Calculated properties

## ZrMo3C2N2 (C2/m)
DFT (PBEsol) results
bulk modulus: 320 GPa

## Rb2CaZn2Se3S (Cm)
SevenNet-0 (machine-learned potential) results
bulk modulus: 23 GPa

## scandium(III) telluride (Sc2Te3) (R-3)
DFT (PBEsol) results
bulk modulus: 38 GPa

## Fe5Ga (Cmmm)
MACE-MPA-0 (machine-learned potential) results
bulk modulus: 174 GPa

## Cu2ZnSiS3Se (Cm)
DFT (PBEsol) results
bulk modulus: 87 GPa

## Ni3AuZn2 (P4/mmm)
DFT (PBEsol) results
bulk modulus: 181 GPa

## RbLi2F3 (I4/mmm)
DFT (PBEsol) results
bulk modulus: 49 GPa

## rubidium copper trifluoride (RbCuF3) (I4/mcm)
HSE03 results
bulk modulus: 35 GPa

## Ag2CdP2S6 (C2/c)
MACE-MPA-0+D3(BJ) (machine-learned potential) results
bulk modulus: 43 GPa

## ZrPdAg (P6_3/mmc)
DFT (PBEsol) results
bulk modulus: 148 GPa

## MgCu2I4 (I-42m)
PBEsol+D3(BJ) results
bulk modulus: 30 GPa

## Sr5Pt2Sn (I4/mcm)
PET-OMat-S (machine-learned potential) results
bulk modulus: 32 GPa